DFT results

r²SCAN run on CaC4Se4 [I41/amd] finished: ΔH_f = 0.13 eV atom⁻¹
GGA-PBEsol run on alpha-BeO, -1% [11̄00] uniaxial strain finished: E_strain = 0.847 meV/atom, axial stress under uniaxial loading (tensile positive) = -3.956 GPa
DFT-LDA run on monoclinic Br₂I₂Sn [C2/c, #15], external pressure of 3 GPa (remark: without LO-TO splitting) finished: top zone-centre optical mode = 253 cm-1
HSE run on rhombohedral Sr₃Lu₄O₉ (strontium lutetium oxide) [R3, #146] finished: atomic volume = 15.4 Å³ per atom